WN2 (tungsten dinitride) (space group P6_422, hexagonal)
functional: r2SCAN with spin–orbit coupling
valence-band spin splitting: 14 meV
spin-splitting energy ΔE (CB): 11 meV
conduction band spin splitting parameter αc: 0.43 eV Å

NaAlP (space group C2/m)
functional: r2SCAN with spin–orbit coupling
valence-band spin splitting: 0.00 meV
valence-band spin-splitting coefficient α: 0.00 eV Å
spin-splitting energy ΔE (CB): 0.00 meV
conduction band spin splitting parameter αc: 0.00 eV Å

Cd2Pt3O8 (space group R-3m)
functional: r2SCAN with spin–orbit coupling
valence-band spin splitting: 0.00 meV
valence-band spin-splitting coefficient α: 0.00 eV Å
spin-splitting energy ΔE (CB): 0.00 meV
conduction band spin splitting parameter αc: 0.00 eV Å

C8H14B2F8N2 (space group P21/c)
functional: r2SCAN with spin–orbit coupling
valence-band spin splitting: 0.00 meV
valence-band spin-splitting coefficient α: 0.00 eV Å
spin-splitting energy ΔE (CB): 0.00 meV
conduction band spin splitting parameter αc: 0.00 eV Å